r²SCAN+rVV10 gives zinc diselenite in Pbcn a ρ_calc of 4.78 g/cm3, an E_compound − E_competing phases of -11 meV/atom and a cohesion energy of 3.73 eV/atom.

r2SCAN meta-GGA predicts that CsN2V in Immm has a ρ_calc of 3.85 g/cm3, an E_compound − E_competing phases of 143 meV/atom and a cohesion energy of 4.55 eV/atom.

r²SCAN+rVV10 predicts that GaSbTe in R-3m has a ρ_calc of 5.49 g/cm3, an E_compound − E_competing phases of 31 meV/atom and a cohesion energy of 3.02 eV/atom.

r2SCAN meta-GGA gives AuLiSb in F-43m a ρ_calc of 8.52 g/cm3, an E_compound − E_competing phases of -90 meV/atom and a N(E_F) of 0.38 per eV per atom.

r2SCAN meta-GGA predicts that Tb2Sc2Ge2H3 in I4/mmm has a ρ_calc of 6.57 g/cm3, an E_compound − E_competing phases of 57 meV/atom and a N(E_F) of 0.35 per eV per atom.

r²SCAN+rVV10 predicts that AgAlHg2Te4 in I-42m has a ρ_calc of 6.69 g/cm3, an E_compound − E_competing phases of 2 meV/atom and a cohesion energy of 2.56 eV/atom.

r2SCAN meta-GGA predicts that BaGaGeLiMgN4 in P2/m has a ρ_calc of 5.20 g/cm3, an E_compound − E_competing phases of 77 meV/atom and a cohesion energy of 4.12 eV/atom.

r2SCAN meta-GGA gives CuSb4Y4 in Pnma (spin-restricted) a ρ_calc of 6.11 g/cm3, a cohesion energy of 4.59 eV/atom and a N(E_F) of 0.242 per eV per atom.